Computed values

Calculations on Ca₃Mn₂Si₄O₁₄ (C2/c) with r2SCAN+U yield a number of electrons in occupied 3d states per Mn atom of 4.9, a centroid of the occupied Mn 3d PDOS (E_VBM = 0) of -3.26 eV, a number of electrons in occupied 3p states per Si atom of 0.9, a centroid of the occupied Si 3p PDOS (E_VBM = 0) of -5.61 eV, a number of electrons in occupied 2p states per O atom of 5.2 and a centroid of the occupied O 2p PDOS (E_VBM = 0) of -3.72 eV.
Calculations on Li2TlSbCl6 (R-3) with r2SCAN+rVV10 yield a number of electrons in occupied 6s states per Tl atom of 2.0, a centroid of the occupied Tl 6s PDOS (E_VBM = 0) of -3.78 eV, a number of electrons in occupied 6p states per Tl atom of 0.7, a number of electrons in occupied 5s states per Sb atom of 2.0, a centroid of the occupied Sb 5s PDOS (E_VBM = 0) of -7.37 eV and a number of electrons in occupied 5p states per Sb atom of 1.9.
Calculations on L12 HfAl₃ (Pm3̄m) with r²SCAN yield a number of electrons in occupied 5d states per Hf atom of 3.6, a hafnium 5d band centre (filled states only, Fermi level at zero) of -2.99 eV, a number of electrons in occupied 3p states per Al atom of 2.1 and an aluminum 3p band centre (filled states only, Fermi level at zero) of -4.29 eV.
With r²SCAN, we obtain for Sc₄C₂Bi (R3̄m) a number of electrons in occupied 3d states per Sc atom of 1.7, a number of electrons in occupied 2p states per C atom of 3.5, a carbon 2p band centre (filled states only, Fermi level at zero) of -2.40 eV, a number of electrons in occupied 6s states per Bi atom of 1.8, a bismuth 6s band centre (filled states only, Fermi level at zero) of -11.50 eV and a number of electrons in occupied 6p states per Bi atom of 3.6.